{"compound": "monoclinic TaRu3O8", "space_group": "C2/m", "system": "pressure: 5 GPa", "method": "LDA", "volume [Å³ per atom]": 10.3}
{"compound": "Mo3Ru4Zn", "space_group": "R-3m", "method": "HSE06", "average DOS within approximately ±0.2 eV of the Fermi level [states/eV per atom]": 0.743}
{"compound": "monoclinic MgLaAu2Zn2", "space_group": "C2/m", "method": "SevenNet-l3i5 (machine-learned potential)", "remark": "without LO-TO splitting", "highest-frequency Γ mode without LO–TO splitting [cm⁻¹]": 201}
{"compound": "orthorhombic H4CuO2Cl2", "space_group": "Pmna", "system": "pressure: 5 GPa", "method": "rev-vdW-DF2", "highest spin moment of any atom [μ_B]": 0.588}
{"compound": "hexagonal ZrNi2Ge", "space_group": "P63/mmc", "method": "r2SCAN", "volume [Å³ per atom]": 14.2}
{"compound": "Nb4GaC3", "space_group": "P63/mmc", "system": "-1.6% biaxial strain in the (0001) plane", "method": "PBEsol", "average DOS within approximately ±0.4 eV of the Fermi level [states/eV per atom]": 0.304, "strain energy [meV per atom]": 9.866, "avg. in-plane stress (+ = tension) [GPa]": -7.753}
{"compound": "rhombohedral Y8Te3", "space_group": "R-3m", "method": "SevenNet-0 (machine-learned potential)", "volume [Å³ per atom]": 32.0}
{"compound": "tetragonal Hg2GeTe4", "space_group": "I-4", "system": "-2% equibiaxial strain in (100)", "method": "r2SCAN", "strain energy [meV per atom]": 3.341, "avg. in-plane stress (+ = tension) [GPa]": -0.786}
{"compound": "tetragonal MnCo2InN", "space_group": "P4/mmm", "system": "under uniaxial strain of +0.8% in the [001] direction", "method": "MACE-MPA-0 (machine-learned potential)", "strain energy [meV per atom]": 0.568, "uniaxial stress (+ tensile, − compressive) [GPa]": 1.984}
{"compound": "triclinic Ta3NbO6", "space_group": "P-1", "system": "under uniaxial strain of +1.2% in the [100] direction", "method": "PBEsol", "remark": "doubtful", "CBM effective mass [m₀]": 1.71}
{"compound": "GeSi7C2", "space_group": "R3m", "system": "-0.5% biaxial strain in the (11-20) plane", "method": "PBEsol", "volume [Å³ per atom]": 16.1}
{"compound": "hexagonal W3GaC2", "space_group": "P63/mmc", "system": "pressure: 8 GPa", "method": "AM05", "average DOS within approximately ±0.4 eV of the Fermi level [states/eV per atom]": 0.584}